DFT results

We ran PBEsol on HSE06 geometries on a Ga-on-N antisite defect in wurtzite GaN (charge +3, spin 1/2, about Cs symmetry, nucleus: Ga with 3 N at 1.85 to 1.99 Å and 1 Ga at 2.39 Å, 2.39 Å from the atom with the most spin, mean of 2 alike) (remark: this charge is never the stable one; the isotropic part lacks core polarization) and found that its isotropic hyperfine parameter a(⁶⁹Ga) is 56.9 MHz and its ⁶⁹Ga anisotropic hyperfine parameter b (A∥ = a + 2b) is 17.3 MHz. When Ir substituting for Ga in InGaZnO4 [#10] (Ga and Zn ordered in rows, charge +1, spin 1/2, about Cs symmetry, nucleus: Ga with 5 O at 1.89 to 2.23 Å, 3.16 Å from the atom with the most spin) is calculated with DD-PBE0 on HSE06 geometries (remark: the isotropic part lacks core polarization), the isotropic hyperfine parameter a(⁶⁹Ga) is -10.7 MHz and the ⁶⁹Ga anisotropic hyperfine parameter b (A∥ = a + 2b) is 0.33 MHz. When a vacancy–Si defect pair (V(Ga)–Si(Ga)) in β-Ga2O3 (charge -1, spin 1/2, on the Ga site with 4 O at a mean 1.84 Å and the Ga site with 4 O at a mean 1.84 Å, about Cs symmetry, nucleus: Ga with 6 O at 1.91 to 2.05 Å, 2.05 Å from the atom with the most spin, mean of 2 alike) is calculated with DFT-HSE06 (remark: this charge is never the stable one; the isotropic part lacks core polarization), the isotropic hyperfine parameter a(⁶⁹Ga) is -83.8 MHz and the ⁶⁹Ga anisotropic hyperfine parameter b (A∥ = a + 2b) is 1.30 MHz.